{"compound": "TiH2Br3", "space_group": "P6_3/mmc, hexagonal", "method": "r2SCAN+U+rVV10", "mean Bader basin volume (Ti) [Å³]": 9.9, "mean Bader basin volume (H) [Å³]": 10.6, "mean Bader basin volume (Br) [Å³]": 37.6}
{"compound": "Sr2Au4Ge3Sb", "space_group": "P-4m2, tetragonal", "method": "DFT (r2SCAN)", "energy of formation [eV/atom]": -0.52}
{"compound": "Ta4CoZn", "space_group": "P4/mcc, tetragonal", "method": "DFT (r2SCAN)", "elastic constant (C11) [GPa]": 315, "elastic constant (C12) [GPa]": 162, "elastic constant (C13) [GPa]": 137, "elastic constant (C33) [GPa]": 372, "elastic constant (C44) [GPa]": 109, "elastic constant (C66) [GPa]": 96.3}
{"compound": "HfRhGa4", "space_group": "Cmcm, orthorhombic", "method": "DFT (r2SCAN)", "plasma frequency [eV]": 4.04, "rms Fermi velocity [×10⁵ m/s]": 6.08, "resistivity times mean free path [×10⁻¹⁶ Ω m²]": 19.4, "lowest plasma frequency [eV]": 3.07, "highest plasma frequency [eV]": 5.05, "resistivity times mean free path along best axis [×10⁻¹⁶ Ω m²]": 13.0}
{"compound": "CaLaNS", "space_group": "R3m", "method": "DFT (r2SCAN)", "hole mass (in the ab plane) [m_e]": 2.8, "hole mass (along c) [m_e]": 3.5}
{"compound": "K2Na2ThSe4", "space_group": "C2/m, monoclinic", "method": "r2SCAN+rVV10", "computed least direct gap with spin-orbit coupling [eV]": 2.62}
{"compound": "MgHfF6", "space_group": "Fm-3m", "method": "DFT (r2SCAN)", "elastic constant (C11) [GPa]": 205, "elastic constant (C12) [GPa]": 21.9, "elastic constant (C44) [GPa]": 22.1}
{"compound": "LiZnF4", "space_group": "P2_1/c, monoclinic", "method": "DFT (r2SCAN)", "nearest neighbours (Zn–F) [Å]": 1.85, "nearest neighbours (Li–F) [Å]": 2.00}
{"compound": "NiRuAs", "space_group": "F-43m, cubic", "method": "DFT (r2SCAN)", "absorption of a small sphere in water (400 to 700 nm) [μm²/μm³]": 19, "absorption of a small sphere in water (700 to 1350 nm) [μm²/μm³]": 5.6}
{"compound": "LaCeRu2Sn2", "space_group": "Cm", "method": "DFT (r2SCAN)", "electrons per atom (filled shells, La 5d)": 2.2, "band centre from the Fermi level (filled shells, La 5d) [eV]": -2.46, "electrons per atom (filled shells, La 4f)": 0.3, "band centre from the Fermi level (filled shells, La 4f) [eV]": -1.62, "electrons per atom (filled shells, Ce 5d)": 2.4, "band centre from the Fermi level (filled shells, Ce 5d) [eV]": -2.62}
{"compound": "Mg5RuZn6", "space_group": "Cmmm, orthorhombic", "method": "DFT (r2SCAN)", "states at the Fermi level [per eV per atom]": 0.32}
{"compound": "Sr2Pt7", "space_group": "R-3m, rhombohedral", "method": "DFT (r2SCAN)", "volume [Å³/atom]": 19.1}
{"compound": "GdVO4", "space_group": "I41/a", "method": "r2SCAN shifted to the HSE06 gap", "refractive index at long wavelengths": 2.18, "electronic permittivity": 4.75, "refractive index at 589 nm": 2.25, "birefringence at long wavelengths": 0.101, "birefringence at 589 nm": 0.113, "Abbe number": 25}
{"compound": "Rh6CuZn5", "space_group": "Immm, orthorhombic", "method": "DFT (r2SCAN)", "elastic constant (C11) [GPa]": 326, "elastic constant (C12) [GPa]": 169, "elastic constant (C13) [GPa]": 98.6, "elastic constant (C22) [GPa]": 255, "elastic constant (C23) [GPa]": 169, "elastic constant (C33) [GPa]": 326}
{"compound": "Rb6AuH3Cl2", "space_group": "C2/m, monoclinic", "method": "r2SCAN+rVV10 shifted to the HSE06 gap", "refractive index at 589 nm (at 48° from a)": 1.76, "refractive index at 589 nm (at 34° from c)": 1.79, "refractive index at 589 nm (along b)": 1.80}
{"compound": "Ag2Zn2F7", "space_group": "Fd-3m, cubic", "method": "DFT (r2SCAN)", "bulk modulus [GPa]": 100}
{"compound": "BaCa2Ag6", "space_group": "P6/mmm, hexagonal", "method": "DFT (r2SCAN)", "nearest neighbours (Ag–Ag) [Å]": 2.68, "nearest neighbours (Ca–Ag) [Å]": 3.35, "nearest neighbours (Ba–Ag) [Å]": 3.40}
{"compound": "AgTi4S8", "space_group": "R-3m", "method": "DFT (r2SCAN)", "interband ε2 (0.5 eV)": 0.96, "interband ε2 (0.75 eV)": 2.0, "interband ε2 (1 eV)": 7.0, "interband ε2 (1.25 eV)": 7.1, "interband ε2 (1.5 eV)": 8.9, "interband ε2 (2 eV)": 8.7}
{"compound": "Sc4Ag2GaAl", "space_group": "R-3m, rhombohedral", "method": "DFT (r2SCAN)", "interband ε2 (0.5 eV)": 68, "interband ε2 (0.75 eV)": 23, "interband ε2 (1 eV)": 17, "interband ε2 (1.25 eV)": 18, "interband ε2 (1.5 eV)": 19, "interband ε2 (2 eV)": 16}
{"compound": "Ag4BiF7", "space_group": "C2/m", "method": "r2SCAN+rVV10", "energy of formation [eV/atom]": -1.52}
{"compound": "Cs3CeU2Te6", "space_group": "C2/m, monoclinic", "method": "r2SCAN+rVV10", "energy of formation [eV/atom]": -1.40}
{"compound": "La2Co4Ge3Sb", "space_group": "P4mm, tetragonal", "method": "DFT (r2SCAN)", "elastic constant (C11) [GPa]": 193, "elastic constant (C12) [GPa]": 51.3, "elastic constant (C13) [GPa]": 70.9, "elastic constant (C33) [GPa]": 143, "elastic constant (C44) [GPa]": 71.5, "elastic constant (C66) [GPa]": 64.6}
{"compound": "Sc4SnN2S", "space_group": "P-6m2, hexagonal", "method": "DFT (r2SCAN)", "resistivity times mean free path along worst axis [×10⁻¹⁶ Ω m²]": 174}
{"compound": "YAgHg2F8", "space_group": "I422", "method": "DFT (r2SCAN)", "energy above hull [meV/atom]": 24, "cohesive energy [eV/atom]": 3.72, "density [g/cm³]": 7.23, "formation energy with spin-orbit coupling [eV/atom]": -2.463}